Calculated properties

Compound  Theory  net change in energy since the start [eV]
Si: the Si(001) surface with 1 As, 1 P and 4 H added, structure 309665  Ours   (PBEsol)  1.14